We ran optB88-vdW//r2SCAN+rVV10 on (tert-butylimido)tris(dimethylamido)tantalum adsorbed on a full inhibitor layer of butanethiol (bound by BuSH → C4H9S* + ½ H2; 6.1 per nm²), less one molecule per cell, on clean tungsten (110) surface (1.48 nm² cell) (remark: not checked against measurements; the reference layer relaxed to a lower form) and found that its non-dissociative adsorption energy (negative if bound) is -0.97 eV.
When bis(ethylbenzene)molybdenum adsorbed on ($\bar{1}$11) facet of monoclinic HfO$_{2}$ bearing 2.3 terminal and 6.9 bridging chlorine atoms per square nanometer (1.31 nm² cell) is calculated with optB88-vdW//r2SCAN+rVV10 (remark: not checked against measurements; an electron probably moves on adsorption; includes the strain of a crowded layer), the non-dissociative adsorption energy (negative if bound) is -1.23 eV.